Calculated properties

* amorphous In-Ga-O with In:Ga = 1:5, O atom (bonded to 3 Ga; 3.73 Å from the defect) at an O vacancy (charge +2; the missing O was bonded to 4 Ga; nearest metals Ga at 2.2 Å, Ga at 2.3 Å, Ga at 3.1 Å, Ga at 3.1 Å and Ga at 3.1 Å): LAK on r2SCAN geometries (remark: such values missed their lab check; a learned potential made the glass; includes a lasting rearrangement of the glass) ¹⁷O QCC (C_Q) 4.39 MHz
* a-In–Ga–Zn–O with cation ratio In:Ga:Zn = 2:3:1, O atom (bonded to 2 Ga and 1 Zn; 2.57 Å from the defect) at interstitial H (charge -1; as H on metal; nearest metals Ga at 1.7 Å, Zn at 1.8 Å, Ga at 2.7 Å, Ga at 3.1 Å and In at 3.2 Å): DFT (r2SCAN) (remark: such values missed their lab check; a learned potential made the glass; usually not the lowest form at this charge) ¹⁷O QCC (C_Q) 5.66 MHz, quadrupole asymmetry parameter η 0.33